Simulation summary

1. amorphous indium gallium zinc oxide with an atomic ratio of In:Ga:Zn = 5:1:3, O atom (neighbours Ga at 1.85 Å (which has 4 O), Zn at 2.04 Å (4 O), In at 2.11 Å (5 O), Zn at 2.26 Å (4 O); 3.52 Å from the defect) at an O vacancy (charge +2; the missing O was bonded to 1 In, 1 Ga and 1 Zn; nearest metals Ga at 1.8 Å, Zn at 2.1 Å, In at 2.4 Å, Zn at 3.3 Å and In at 3.4 Å), 1 eV broadening, energies calibrated against the measured ZnO peak: LAK with a full core hole on r²SCAN geometries (remark: such values missed their lab check; a learned potential made the glass) X-ray absorption onset E_onset at the O K edge (0.25 Mb criterion) 532.16 eV, center of gravity of the O K-edge absorption from 528 to 548 eV 538.37 eV, O K-edge XAS peak position (1st of 2 peaks) 536.5 eV, photon energy of O K-edge absorption peak 2 of 2 542.2 eV
2. N migration toward the surface in a ferromagnetic Co(0001) slab, N coverage 4.2 atoms/nm² (2 per cell), most weakly bound atom moving from its most stable subsurface site (depth ≤ 2.15 Å) to its most stable surface site, the rest staying adsorbed: RPBE + harmonic transition-state theory on rescaled rev-vdW-DF2 geometries and vibrations (remark: not checked against measurements; a lower route may have been missed) decimal logarithm of the rate constant k in reciprocal seconds at 200 °C 8.4, decimal logarithm of the rate constant k in reciprocal seconds at 300 °C 9.2, decimal logarithm of the rate constant k in reciprocal seconds at 400 °C 9.7
3. gaseous Se(OH)(OtBu)⁺, doublet, cation of: (tert-butoxo)(hydroxo)selenium: ωB97X-D3(BJ) zero-point energy EZP 3.805 eV
4. fluorinated monoclinic HfO2 ((-111) face) with 18.3 F per nm², after substitution of 2 F for O at 4.6 per nm², one impact of a neutral 25 eV Ar atom, perpendicular incidence, aimed 0.1 Å off the highest Hf atom, path 1.35 Å from F (1.2 Å above the top) and 1.67 Å from F (1.0 Å above the top), substrate at 0 K, depths from the host's highest atom, positive downward, negative above: r²SCAN molecular dynamics (remark: one trajectory, not a mean) depth of the incident particle at 42.8 fs -1.98 Å, depth of the incident particle at 53.2 fs -2.56 Å, depth of the incident particle at 64 fs -3.16 Å, depth of the incident particle at 74.9 fs -3.77 Å
5. monoclinic ZrO2, Nb_Zr–O_i pair, charge -2, spin 1/2, about C1 symmetry, nucleus: Nb with 8 O at 2.04 to 2.39 Å, part of the defect and with the most spin: r²SCAN on HSE06 geometries (remark: transition-metal guests' couplings missed their lab check; much of the isotropic part may be the PAW potential's error; the PAW potential put a test molecule's isotropic part far off; the orbital term is left out, and may be large; in a test radical the isotropic part was over 25% off the all-electron value) A_iso(⁹³Nb) -253 MHz
6. layered hexagonal (held flat) AlN with Si on 6.25% of the cation sites and compensating vacancies on 2.08% of the cation sites, clamped to the wurtzite phase's (0001) plane at -3% biaxial strain, one quasi-random Al44Si3N48 cell: GGA-PBEsol (remark: not checked against measurements) energy relative to the wurtzite film 599.9 meV per formula unit
7. amorphous gallium-zinc oxide (1:1 Ga:Zn), Zn atom (bonded to 4 O; to 3 O without the defect; 3.58 Å from the defect) at an O vacancy (charge +2; the missing O was bonded to 2 Ga and 1 Zn; nearest metals Zn at 2.0 Å, Ga at 2.2 Å, Ga at 2.9 Å, Zn at 3.3 Å and Ga at 3.5 Å): LAK on r²SCAN geometries (remark: such values missed their lab check; a learned potential made the glass) ⁶⁷Zn quadrupolar coupling constant C_Q 43.4 MHz
8. GaAs (F-43m), fluorine interstitial at the As-core Lomer edge dislocation, Burgers vector 1/2⟨110⟩, line along ⟨110⟩, glide plane (001), core structure: 5/7 ring, one defect per 16.0 Å of line: r²SCAN (remark: this method missed its lab check in Si; includes the potential of a charged line, which depends on the cell; the crystal between the cell's cores is strongly sheared) defect–dislocation interaction energy, attraction counted as positive, Fermi energy 0.24 eV above the valence band edge 1.38 eV, defect–dislocation interaction energy, attraction counted as positive, Fermi energy 0.37 eV above the valence band edge 1.38 eV
9. glassy Ta3N5, reaction Ta-N + NH3 → Ta-NH2 + H-N of one molecule with one Ta-N bond, single 1.97 Å bond picked for low TS energy, attacked Ta 5-fold coordinated by N, leaving N 3-fold coordinated by Ta with its other bonds at 100° and 135° to this one: rev-vdW-DF2 on r²SCAN+rVV10 geometries (remark: the same calculation in r2SCAN+rVV10 missed its lab check on reaction energies; a learned potential made the glass; other bonds change too; the search is unsure in glasses with a metal; the attacked bond doesn't fully break) reaction energy ΔE referenced to the isolated molecule and the bare glass, negative if favorable -0.10 eV
10. wurtzite AlN, Sc_Al–V_N pair, charge +2, spin 1/2, about Cs symmetry, nucleus: Al with 4 N at 1.88 to 1.93 Å, 5.36 Å from the atom with the most spin, mean of 2 alike: r²SCAN on HSE06 geometries ²⁷Al nuclear quadrupole coupling constant (NQCC) 3.62 MHz, spin density integrated over the atom's Voronoi cell 0.005 electrons
11. sinoite (Si2N2O), Bi_Si, charge-state-specific ground-state geometry: HSE (remark: not checked against measurements) V_rel (q = 0) 13.7 Å3
12. polar orthorhombic (Pca21) ZrO2 with Zn on 6.25% of the cation sites and Mo on 6.25% of the cation sites, zero stress, single Zr28Zn2Mo2O64 SQS, homogeneous polarization switching via the tetragonal phase: r²SCAN (remark: not checked against measurements; probably an upper bound; the tetragonal structure is distorted) ferroelectric switching energy barrier 13.2 meV per formula unit
13. short-circuited Mo(110)/Hf0.5Zr0.5O2(001)/Mo(110) capacitor with a polar Pca2_1 film, 8 cation planes thick, ordered alloy, bcc Mo strained to fit the film, abrupt single-domain model, polarization counted from cubic fluorite, with Zr in place of all the outermost cations at its top interface, at the bottom electrode: PBEsol with a finer k-mesh on r²SCAN+rVV10 geometries (remark: the same calculation in r2SCAN+rVV10 missed its lab check; includes any change in the interface's bonding) Φn(P away from electrode) − Φn(P toward electrode) 0.13 eV
14. O-deficient orthorhombic Pca2_1 HfO2 with uncompensated vacancies on 3.12% of the O sites, (111) film strained +2% biaxially, Hf32O62 model cell, polarization reversed uniformly by way of the tetragonal structure: r²SCAN+rVV10 (remark: the tetragonal structure is distorted) volume per cation at the transition state 33.58 Å3, calculated Eg (at the transition state) 1.7 eV
15. W(s) formation from W(C6H6)2(g) and 18 CH3CH2OH(g) with 18 CH3CHO(g) and 12 CH4(g) as by-products: CCSD(T) with measured sublimation enthalpies enthalpy of reaction at 298 K -0.13 eV
16. rutile TiO2, F_O–F_O pair, charge 0, spin 1, about C2 symmetry, nucleus: Ti with 6 O at 1.91 to 2.00 Å, 3.56 Å from the atom with the most spin, mean of 2 alike: r²SCAN on HSE06 geometries (remark: hardly checked against measurements for such a metal; much of the isotropic part may be the PAW potential's error; the orbital term is left out, and may be large; in a test radical the isotropic part was over 25% off the all-electron value) ⁴⁷Ti isotropic hyperfine coupling constant -0.97 MHz